O-vacancy defect near the Hf₀.₅Zr₀.₅O₂(100) (orthorhombic)/SiO₂ (amorphous) interface, at a depth of 4.4 Å in amorphous SiO₂ from interface 1, 2-fold coordinated by Si by TASK (remark: one site in one model; a metastable level in HSE06; not converged with the cell's size; the same calculation in HSE06 missed its lab check) -> trap energy above the o-Hf₀.₅Zr₀.₅O₂ valence band maximum, +2/+1 transition 3.69 eV